DFT results

PBEsol on rescaled r2SCAN geometries run on cubic copper (Cu) (Fm-3m, #225), interstitial N-N pair, 108-site supercell, N–N distance 4.37 Å, no shared host neighbors, each N coordinated by 6 Cu (remark: not checked against measurements; may not be converged with the k-mesh) finished: binding energy (positive if they attract) = 0.001 eV